First-principles data

formula & case & method & remark & O 1s binding energy shift without final-state effects, relative to the O average in the defect-free film [eV] & defect-induced initial-state shift in the O 1s binding energy of the same atom [eV] \\
\hline
a-InGaZnO4 obtained at a quenching rate of 270 K ps⁻¹ & O atom (bonded to 2 In and 1 Zn; to 2 In, 1 Ga and 1 Zn without the defect; 2.74 Å from the defect) at an O vacancy (charge +2; the missing O was bonded to 1 In, 1 Ga and 1 Zn; nearest metals Ga at 1.7 Å, Zn at 2.4 Å, In at 2.9 Å, Zn at 3.1 Å and In at 3.6 Å) & r2SCAN & not checked against measurements; a learned potential made the glass; the structure isn't a minimum in HSE06; without the cell's charged background, about 0.2 eV higher per unit of positive charge; with the core hole its sign may differ & -0.69 & -0.59 \\